| Crystal | Symmetry | Case | Method | Remark | Result |
|---|---|---|---|---|---|
| CdGa4P4Se | Cm, No. 8 | - | r2SCAN meta-GGA | - | directional harmonic mean hole mass ⟨1/mh*⟩⁻¹ 0.260 m_0 |
| lanthanum yttrium aluminum oxide (LaYAl2O6) | Imm2, No. 44 | [100] axis strained by +1.6%, remaining dimensions unchanged | DFT (PBEsol) | doubtful | directional harmonic mean hole mass ⟨1/mh*⟩⁻¹ 1.654 m_0 |
| Ge2N2O | Cmc21, No. 36 | -2% [010] uniaxial strain | mBJ | - | directional harmonic mean hole mass ⟨1/mh*⟩⁻¹ 1.814 m_0 |
| tetragonal silicon disulfide | I-42d, No. 122 | P = 6 GPa | r2SCAN meta-GGA | - | directional harmonic mean hole mass ⟨1/mh*⟩⁻¹ 1.002 m_0 |
| SnGe6Se3Te4 | R3m, No. 160 | +1.5% (0001) biaxial strain | rev-vdW-DF2 | doubtful: two programs disagree under rev-vdW-DF2 | directional harmonic mean hole mass ⟨1/mh*⟩⁻¹ 0.787 m_0 |
| RbLi2BrCl2 | Immm | +1.6% uniaxial strain along [010], other dimensions held | DFT-LDA | doubtful | directional harmonic mean hole mass ⟨1/mh*⟩⁻¹ 1.246 m_0 |
| Li2InNiF8 | Cmmm | at 9 GPa | DFT (PBEsol) | doubtful | directional harmonic mean hole mass ⟨1/mh*⟩⁻¹ 4.305 m_0 |
| calcium indium aluminum fluoride (CaInAlF6) | P312, No. 149 | - | rMS-RPBEl | doubtful | directional harmonic mean hole mass ⟨1/mh*⟩⁻¹ 1.774 m_0 |
| barium cadmium titanium selenide (BaCdTiSe4) | P21/m, No. 11 | biaxially strained by +2% in the (100) plane, cell otherwise fixed | DFT (PBEsol) | - | directional harmonic mean hole mass ⟨1/mh*⟩⁻¹ 0.923 m_0; elastic strain energy 3.623 meV/atom; average in-plane normal stress (+ tensile, − compressive) 1.022 GPa |
| C6H12Cl2HgN4S3 | P-1, No. 2 | - | r2SCAN+rVV10 | doubtful | directional harmonic mean hole mass ⟨1/mh*⟩⁻¹ 4.491 m_0 |
| CdHgZn2S4 | I-42m | - | DFT (PBEsol) | - | directional harmonic mean hole mass ⟨1/mh*⟩⁻¹ 0.251 m_0 |
| Si2HCl5 | P21/c, No. 14 | +1.2% [001] uniaxial strain | r2SCAN+D3(BJ) | - | directional harmonic mean hole mass ⟨1/mh*⟩⁻¹ 2.900 m_0 |
| chlorine (Cl) | Cmce, No. 64 | - | rev-vdW-DF2 | - | directional harmonic mean hole mass ⟨1/mh*⟩⁻¹ 3.541 m_0 |
| sodium lithium zinc sulfide (NaLiZnS2) | P3m1, No. 156 | biaxially strained by +1.5% in the (0001) plane, cell otherwise fixed | TASK | - | directional harmonic mean hole mass ⟨1/mh*⟩⁻¹ 0.995 m_0 |
| SeBr3 | Cm, No. 8 | using the TeBr3 cell parameters | PBEsol+D3 | doubtful | directional harmonic mean hole mass ⟨1/mh*⟩⁻¹ 3.079 m_0 |
| carbon dioxide (CO2) | Pbcn, No. 60 | - | r2SCAN+D3(BJ) | - | directional harmonic mean hole mass ⟨1/mh*⟩⁻¹ 3.137 m_0 |
| tristrontium dibismuthide (Sr3Bi2) | R-3c, No. 167 | - | PBEsol+SOC | doubtful: the gap is so narrow that the bands may be inverted | directional harmonic mean hole mass ⟨1/mh*⟩⁻¹ 0.118 m_0 |
| phenanthrene (C14H10) | - | P = 1 GPa | non-SCC DFTB+LJ (tight binding) | doubtful | directional harmonic mean hole mass ⟨1/mh*⟩⁻¹ 6.964 m_0 |
| C5H8F4N2O | C2/c | +1.5% biaxial strain in the (001) plane | r2SCAN+rVV10 | doubtful | directional harmonic mean hole mass ⟨1/mh*⟩⁻¹ 8.094 m_0 |
| nitrogen (N) | C2/m, No. 12 | P = 1.5 GPa | GLLB-SC | doubtful: the differences between the cells may be largely numerical noise or rounding | directional harmonic mean hole mass ⟨1/mh*⟩⁻¹ 5.053 m_0 |
| C4H8N2O2Se | P-1, No. 2 | - | rVV10 | doubtful | directional harmonic mean hole mass ⟨1/mh*⟩⁻¹ 3.350 m_0 |
| tin zinc selenide (SnZnSe2) | P63mc, No. 186 | - | rev-vdW-DF2 | - | directional harmonic mean hole mass ⟨1/mh*⟩⁻¹ 0.366 m_0 |
| β-BaHfP2O8 | - | - | HSE06 hybrid DFT | doubtful | directional harmonic mean hole mass ⟨1/mh*⟩⁻¹ 2.628 m_0 |
| SnGeSi4N8 | Pm | +1% uniaxial strain along [100] | DFT (PBEsol) | doubtful | directional harmonic mean hole mass ⟨1/mh*⟩⁻¹ 1.401 m_0 |